| formula | space group | theory | remark | maximum zone-center phonon frequency (no LO-TO splitting) [1/cm] |
|---|---|---|---|---|
| ordered Ga0.5Al0.5BN2 | Cm | PET-OMat-S+D3(BJ) (machine-learned potential) | without LO-TO splitting | 1016 |
| Sc4InN5 | Immm | DFT (PBE) | without LO-TO splitting | 606 |
| YScAlN3 | P3m1 | DFT (PBEsol) | without LO-TO splitting | 659 |
| WTiSi2 | Imm2 | MACE-MPA-0 (machine-learned potential) | without LO-TO splitting | 281 |
| PdSeS | P21/c | DFT (PBEsol) | without LO-TO splitting | 426 |
| InCu3O2 | P2 | DFT (PBE) | without LO-TO splitting | 626 |
| ordered Zr0.5Ti0.5Cu | P4/mmm | MACE-MPA-0 (machine-learned potential) | without LO-TO splitting | 201 |
| Hf4AuCu | C2/m | PET-OMAD-S (machine-learned potential) | without LO-TO splitting | 166 |